Simulation summary

With r2SCAN-D4//PBE0-D3(BJ), we obtain for the gas-phase reaction SiMe(NMe2)3 → SiHMe(NMe2)2 + MeN=CH2 (remark: not checked against measurements) a reaction enthalpy at 298 K of 163.3 kJ mol⁻¹.

With CCSD(T)//PBE0-D3(BJ), we obtain for the gas-phase reaction SnMe3(NEtMe) → SnMe3(NHMe) + C2H4 (remark: not checked against measurements) a reaction enthalpy at 298 K of 76.7 kJ mol⁻¹.

Calculations on the gas-phase reaction CH3N(CH3)CH2CH2NCH2 → CH3N(CH3)CH2CH2 + CH2N with ωB97M(2)//PBE0-D3(BJ) (remark: not checked against measurements) yield a reaction enthalpy at 298 K of 309.4 kJ mol⁻¹.

With ωB97M(2)//PBE0-D3(BJ), we obtain for the gas-phase reaction P(NEt2)3 + H2O → P(NEt2)2(OH) + HNEt2 (remark: not checked against measurements) a reaction enthalpy at 298 K of -23.4 kJ mol⁻¹.